DFT results

We ran DFT (r2SCAN) on Hf at the fcc Cu Σ5 (310)[001] symmetric tilt GB (replacing the most tightly squeezed copper atom, one solute atom for every 0.81 nm²) (remark: this method missed its lab check) and found that its segregation energy relative to a substitutional site in bulk Cu (negative = favorable segregation) is 0.26 eV.